When ZnFeMn₄N₂ (P6̄m2) is calculated with r2SCAN meta-GGA, the product of resistivity and electron mean free path along the least favourable axis is 45.1 ×10⁻¹⁶ Ω m².

We ran r2SCAN meta-GGA on Ru6Ga5Sb (Immm) and found that its mean Bader effective charge Q_B of Ru is -0.57 e, its mean Bader effective charge Q_B of Ga is 0.57 e and its mean Bader effective charge Q_B of Sb is 0.58 e.